Computed values

Compound	Symmetry	Functional	Remark	Total magnetic moment per atom [Bohr magnetons per atom]
MoWSe2S2	No. 51	r²SCAN+rVV10	-	0.0
Au3Pt4Ni2Na	No. 166	DFT-r2SCAN	-	0.0
La2SbTe	No. 123	r²SCAN+rVV10	-	0.0
Nb8NaO14	No. 55	DFT-r2SCAN	the magnetic order is undecided	0.0
NaZr7Si7Te7	Fmmm	DFT-r2SCAN	-	0.0
cesium dititanate	No. 12	DFT-r2SCAN	-	0.0
lanthanum tantalate	No. 57	DFT-r2SCAN	-	0.0
PtCu2SiSe4	No. 121	DFT-HSE06	-	0.0
Zr8C5O4	C2/m	DFT-r2SCAN	-	0.0
Ba6Mg19Al5	F-43m	DFT-r2SCAN	-	0.1
BeZn7TeSe7	No. 156	DFT-r2SCAN	-	0.0
NiBaP	No. 194	DFT-r2SCAN	-	0.0